Computed values

formula  system  functional  remark  theoretical intrinsic coercivity from the steepest slope of the polarization-reversal path, forward [MV/cm]  backward-switching intrinsic E$_{c}$, from the steepest gradient of the energy–polarization path [MV/cm]
polar Pca2₁ phase of ZrO$_{2}$ with 12.5 cat.% Sc and 6.25 cat.% Mo  stress-free, one quasi-random Zr26Sc4Mo2O64 cell, uniform polarization reversal with oxygen crossing the cation planes, through Pbcm  r²SCAN  the same calculation in r2SCAN+rVV10 missed its lab check; real films switch at far lower fields  15.6  15.7
yttrium-doped HfO$_{2}$ in the polar Pca2_1 phase, Y on 12.5% of cation sites with compensating V_O on 3.12% of O sites  (111) film at 0% biaxial strain, one quasi-random Hf28Y4O62 cell, uniform polarization reversal with oxygen crossing the cation planes, through Pbcm  PBEsol  the same calculation in r2SCAN+rVV10 missed its lab check; real films switch at far lower fields  25.1  30.6
wurtzite-type GaN with strontium substituted on 12.5% and germanium on 12.5% of the cation sites  stress-free, one quasi-random Ga36Sr6Ge6N48 cell, uniform polarization reversal through the layered hexagonal structure  r²SCAN  the same calculation in r2SCAN+rVV10 missed its lab check; real films switch at far lower fields  52.5  54.8
wurtzite-type GaN with lithium substituted on 12.5% and silicon on 25% of the cation sites  stress-free, one quasi-random Ga30Si12Li6N48 cell, uniform polarization reversal through the layered hexagonal structure  PBEsol  the same calculation in r2SCAN+rVV10 missed its lab check; real films switch at far lower fields  40.8  46.7
scandium-doped HfO$_{2}$ in the polar Pca2_1 phase, Sc on 6.25% of cation sites with compensating V_O on 1.56% of O sites  (001) film at +1% biaxial strain, one quasi-random Hf30Sc2O63 cell, uniform polarization reversal with the polar and spacer layers swapping roles  PBEsol  the same calculation in r2SCAN+rVV10 missed its lab check; real films switch at far lower fields  26.7  26.5
gallium-doped ZrO$_{2}$ in the polar Pca2_1 phase, Ga on 6.25% of cation sites with compensating V_O on 1.56% of O sites  (001) film at -2% biaxial strain, one quasi-random Zr30Ga2O63 cell, uniform polarization reversal through the tetragonal structure  LDA  the same calculation in r2SCAN+rVV10 missed its lab check; real films switch at far lower fields  13.9  10.1
wurtzite-type AlN with magnesium substituted on 8.33% and vanadium on 4.17% of the cation sites  stress-free, one quasi-random Al42Mg4V2N48 cell, uniform polarization reversal through the layered hexagonal structure  PBEsol  the same calculation in r2SCAN+rVV10 missed its lab check; real films switch at far lower fields  21.9  22.0
orthorhombic (oIII, Pca2_1) ZrO$_{2}$ with 1.56% of its oxygen sites left vacant without charge compensation  (001) film at +2% biaxial strain, Zr32O63 cell, uniform polarization reversal with oxygen crossing the cation planes, through Pbcm  PBEsol  the same calculation in r2SCAN+rVV10 missed its lab check; real films switch at far lower fields  12.9  12.9
polar Pca2₁ phase of Hf$_{0.5}$Zr$_{0.5}$O$_{2}$ with 6.25 cat.% Ca and 12.5 cat.% Ta  stress-free, one quasi-random Hf13Zr13Ta4Ca2O64 cell, uniform polarization reversal through the tetragonal structure  LDA  the same calculation in r2SCAN+rVV10 missed its lab check; the tetragonal structure is distorted; real films switch at far lower fields  12.5  14.7
ferroelectric orthorhombic HfO$_{2}$ (space group Pca21) with 1.56% of the anion sites occupied by N and 1.56% by H  stress-free, Hf32O62NH cell, uniform polarization reversal with the polar and spacer layers swapping roles  r2SCAN+rVV10  this method missed its lab check; another path to the same state is lower; real films switch at far lower fields  18.1  15.9
polar orthorhombic (Pca21) HfO2 with Y on 6.25% of the cation sites and compensating vacancies on 1.56% of the O sites  (001) film at -1% biaxial strain, one quasi-random Hf30Y2O63 cell, uniform polarization reversal with the polar and spacer layers swapping roles  r²SCAN  the same calculation in r2SCAN+rVV10 missed its lab check; real films switch at far lower fields  14.9  10.9
wurtzite-type GaN with zinc substituted on 8.33% and silicon on 8.33% of the cation sites  (0001) film at +2% biaxial strain, one quasi-random Ga40Zn4Si4N48 cell, uniform polarization reversal through the layered hexagonal structure  PBEsol  the same calculation in r2SCAN+rVV10 missed its lab check; real films switch at far lower fields  35.5  35.0